DFT results

With r²SCAN+U, we obtain for MgMo2O4 (F-43m, No. 216) (no spin) a mean atomic volume of 11 Å3/atom.
Calculations on the (010) orthorhombic ZnGeN2 surface (atoms: as cut) with DD-RSH-CAM, as a correction to r²SCAN+rVV10 yield an ionisation energy (DD-RSH-CAM) of 6.71 eV and a depth of the DD-RSH-CAM conduction band minimum below the vacuum level of 2.90 eV.